Within r2SCAN, MgRhPt6 [P4/mmm] is found to have a d ln M/d ln V of 4.73 and a bulk modulus under hydrostatic loading of 228 GPa.
NbWFe$_4$ [P-3m1] was studied in r2SCAN, where its d ln M/d ln V equals 1.04 and its bulk modulus under hydrostatic loading equals 199 GPa.
Within r²SCAN+rVV10, Cr$_4$TiTe$_8$ [P-3m1] is found to have a d ln M/d ln V of 0.53 and a bulk modulus under hydrostatic loading of 48.9 GPa.
Within r2SCAN, Ba$_6$Sr$_3$Mg [P2$_1$/m] is found to have a d ln M/d ln V of -0.02 and a bulk modulus under hydrostatic loading of 10.1 GPa.
Within r2SCAN, Co$_5$InGa$_4$ [P4/mmm] is found to have a d ln M/d ln V of 3.51 and a bulk modulus under hydrostatic loading of 156 GPa.
Rh$_2$CuSb [Fm-3m] was studied in r2SCAN, where its d ln M/d ln V equals 5.65 and its bulk modulus under hydrostatic loading equals 198 GPa.
C15 SrRh$_2$ was studied in r2SCAN, where its d ln M/d ln V equals 1.67 and its bulk modulus under hydrostatic loading equals 118 GPa.
Within r2SCAN, Mn3Rh4Sn [I4/mmm] is found to have a d ln M/d ln V of 0.37 and a bulk modulus under hydrostatic loading of 177 GPa.
MgCrRh$_4$In$_2$ [P4/mmm] was studied in r2SCAN, where its d ln M/d ln V equals 0.86 and its bulk modulus under hydrostatic loading equals 166 GPa.
Within r2SCAN, ErCoGe [Pnma] (remark: 4f moments left out) is found to have a d ln M/d ln V of 2.70 and a bulk modulus under hydrostatic loading of 100 GPa.
Within r2SCAN, HfTaMn2Ir2Al2 [P-4m2] is found to have a d ln M/d ln V of 0.95 and a bulk modulus under hydrostatic loading of 175 GPa.
Sc$_3$V$_2$Si$_3$ [P6$_3$/mcm] was studied in r2SCAN, where its d ln M/d ln V equals 3.54 and its bulk modulus under hydrostatic loading equals 98.4 GPa.
MnCu$_4$Al [Cmmm] was studied in r2SCAN, where its d ln M/d ln V equals 0.41 and its bulk modulus under hydrostatic loading equals 141 GPa.
TiTe [Pnma] was studied in r2SCAN, where its d ln M/d ln V equals 3.62 and its bulk modulus under hydrostatic loading equals 49.7 GPa.
CaNi$_4$Ir$_2$ [I4/mmm] was studied in r2SCAN, where its d ln M/d ln V equals 11.7 and its bulk modulus under hydrostatic loading equals 184 GPa.
Within r2SCAN, Ba3Ru2IrO9 [R-3m] is found to have a d ln M/d ln V of 1.10 and a bulk modulus under hydrostatic loading of 113 GPa.